Sc2RuAl3(20-21) (P63/mmc, no. 194) by DFT-PBEsol -> surface energy σ 1.77 J/m²
LaAl2 (P6/mmm), (10-12) surface by DFT-r2SCAN -> surface energy σ 1.17 J/m²
Fe4Al3Ge(103) (P4/mmm, no. 123) by DFT-r2SCAN -> surface energy σ 1.46 J/m²
ordered CuGaTe1.5Se0.5(11-1) (C2, no. 5) by DFT-r2SCAN -> surface energy σ 0.37 J/m²
Y6Ga3O2(101) (I4/mmm, no. 139) by r2SCAN+rVV10 -> surface energy σ 1.24 J/m²
WMo (Cmmm), (001) surface by DFT-r2SCAN -> surface energy σ 3.27 J/m²
Zn16Si16CSb31 (C2), (110) surface by DFT-r2SCAN -> surface energy σ 0.66 J/m²
KSrTa2O6(201) (P4/mmm, no. 123) by r2SCAN+rVV10 -> surface energy σ 1.45 J/m²
SrAs2O6(2-1-12) (P-31m, no. 162) by DFT-r2SCAN -> surface energy σ 0.83 J/m²
NbMo4Si3(321) (I4/mcm, no. 140) by DFT-r2SCAN -> surface energy σ 2.46 J/m²
TbZnGe(11-28) (P63/mmc, no. 194) by DFT-r2SCAN -> surface energy σ 1.33 J/m²
ZrTi2Ge (P42/n), (101) surface by DFT-r2SCAN -> surface energy σ 1.85 J/m²